Computed values

| compound | symmetry | case | functional | remark | result |
|---|---|---|---|---|---|
| hydrogenated amorphous silicon carbonitride (a-SiCN:H, 21 at.% H, Si46N32C26H28 cell) | - | reaction Si-H + H2O → Si-OH + H2 of one molecule with one Si-H bond, at one 1.48 Å bond picked as typical, with the attacked Si bonded to 1 H, 1 N and 2 C, and the leaving H to 1 Si | r²SCAN+rVV10 | not checked against measurements; the glass is a bond-switching model; this glass's gap and easiest reactions may be those of defects | energy of the molecule beside the bond before it reacts (relative to the free gas and the empty glass) -0.51 eV |
| NiAl | Pm-3m | Mg migration by the vacancy mechanism, on Al's site, paired with a vacancy of Al | RPBE on r²SCAN geometries | not checked against measurements; an upper bound; activation energies built on it missed their lab check | migration barrier (in all three dimensions) 1.79 eV; top of the highest hop in which the guest moves (above the lowest guest-vacancy pair) 1.41 eV |
| oxidation of the Si–Sn bond in the SiGeSn cluster model Si(OH)3-SnH3 by H2O2 in aqueous solution | - | 3 further explicit waters, etchant at 1 mol/L, multistep oxidation | r²SCAN-D4/SMD//B3LYP-D4 | this method missed its lab check | Gibbs energy barrier at 25 °C (largest rise from the reactants or any minimum reached first) 54.3 kJ/mol; log10 of the Eyring rate per bond in s⁻¹ (25 °C, 1 mol/L of etchant) 3.3 |
| SiOCN (amorphous, 11 at% H, model formula Si40O40N18C10H14) | - | reaction Si-C + H2 → Si-H + H-C of one molecule with one Si-C bond, at one 1.98 Å bond picked for a low transition state, with the attacked Si bonded to 2 O, 1 N and 1 C, and the leaving C to 2 H and 2 Si at angles of 97°, 109° and 140° to the bond | rev-vdW-DF2 on r²SCAN+rVV10 geometries | barely checked against measurements; the glass is a bond-switching model; other bonds change too; probably about 0.2 eV too low, to judge by coupled cluster on molecules | transition-state energy (relative to the free gas and the empty glass) 1.83 eV; activation barrier (from the molecule's lowest state beside the bond) 1.95 eV |
| TaSi2 | P6_222, No. 180 | Ti_Si | r2SCAN | - | Bader charge of Ti 1.17 e; magnetic moment of Ti 0.0 μB; relaxation volume 6.0 Å³; shortest Ti-Si distance 2.61 Å; shortest Ti-Ta distance 2.68 Å |
| N/Rh(111) penetration TS | - | the most weakly bound atom of an adsorbed layer of 10.6 N atoms/nm² (6 per cell), with the others left on the surface, between its most stable site up to 2.15 Å deep and that 2.15 to 4.3 Å deep | rev-vdW-DF2 | - | vibrational frequency of N in the fixed host (lower of two modes across the path) 620 cm⁻¹; vibrational frequency of N in the fixed host (higher of two modes across the path) 808 cm⁻¹ |
| gas-phase reaction SiH2(NHtBu)2 → SiH2(NHtBu) + NHtBu | - | - | a collision-limit estimate on r²SCAN-D4//PBE0-D3(BJ) | not checked against measurements | log10 of an upper bound on the high-pressure rate constant in s⁻¹ (200 °C) -21.5; log10 of an upper bound on the high-pressure rate constant in s⁻¹ (300 °C) -14.1; log10 of an upper bound on the high-pressure rate constant in s⁻¹ (400 °C) -8.8 |
| gas-phase insertion reaction of SiF2 with AlH(CH3)2 giving AlH(SiF2CH3)(CH3) | - | - | PW6B95-D3(BJ)//ωB97X-D3(BJ) | - | reaction enthalpy at 298 K -129.9 kJ/mol |